DFT results

When substitutional antimony on the tin site ($\mathrm{Sb_{Sn}}$) in SnSeTe (space group Pnma, no. 62) (1 out of 8) is calculated with r²SCAN, the density of states within about 0.4 eV of the Fermi level is 0.258 states/eV per atom.
When YB6 (space group Pm-3m) is calculated with PBEsol+SOC, the density of states within about 0.4 eV of the Fermi level is 0.119 states/eV per atom.
We ran optB88-vdW on a neutral palladium-on-gallium antisite ($\mathrm{Pd_{Ga}}$) in Pd$_3$Cu$_3$Ga$_2$ (space group Pmmm, no. 47) (32-atom supercell) and found that its density of states within about 0.4 eV of the Fermi level is 0.271 states/eV per atom.
We ran optPBE-vdW on substitutional manganese on the copper site ($\mathrm{Mn_{Cu}}$) in eta-Ti$_4$Cu$_2$O (1 out of 8) and found that its density of states within about 0.4 eV of the Fermi level is 0.912 states/eV per atom, its spin polarisation near the Fermi level is -2.85 %, its net spin moment of the cell is 1.789 μB and its largest spin moment on one atom is 0.178 μB.